DFT results

Compound  Space group  Case  Functional  Remark  Resonance frequency for phonon scattering [THz]
3C-SiC  F-43m  Nb on Si's site, charge +1  r2SCAN + T-matrix  not checked against measurements; the defect's scattering is probably a little low; a weak resonance can come from the cell's size  5.1